Simulation summary

- ZrSi (001) deposited on TiSi (110): r2SCAN+rVV10 work of separation 2.58 J/m², shortest distance across 2.40 Å, contact potential -0.52 eV
- MgAl2O4 (110) deposited on ZnSe (110): r2SCAN+rVV10 work of separation 0.99 J/m², shortest distance across 1.97 Å, interface dipole -0.96 eV